Simulation summary

MgPd₂Sn (space group Fm3̄m)
functional: LDA
density of states within about 0.2 eV of the Fermi energy: 0.343 states/eV per atom
mean carrier speed at the Fermi energy: 9.902 10⁵ m/s

NiCuSb₂ (space group P3̄m1)
functional: rev-vdW-DF2
density of states within about 0.2 eV of the Fermi energy: 0.413 states/eV per atom
mean carrier speed at the Fermi energy: 6.914 10⁵ m/s